1. Fe2MoO4 (iron molybdenum oxide) (space group C2/m, no. 12): r2SCAN+U (remark: the magnetic order is undecided) total magnetic moment per atom 0.1 μ_B/atom; vs measured: Fe2MoO4 (inverse spinel, Fd-3m): saturation moment per atom = 0.0257 μB (0 K)
2. Pd3AgH4 (palladium silver hydride) (space group Fm-3m, no. 225): r2SCAN total magnetic moment per atom 0.0 μ_B/atom
3. BaMnCrO6 (barium manganese chromium oxide) (space group P21/c, no. 14): r2SCAN+U (remark: the magnetic order is undecided) total magnetic moment per atom 0.3 μ_B/atom
4. intermetallic TiMo2Be9 (space group R-3m, no. 166): r2SCAN total magnetic moment per atom 0.0 μ_B/atom